First-principles data

According to HSE06+D4, ordered Ga0.5Al0.5As0.5P0.5 [I212121] (remark: doubtful: it includes the strain energy of another functional's geometry) has an energy of mixing from GaAlAs2 and GaAlP2 in the P-4m2 structure of 2.960 meV/atom.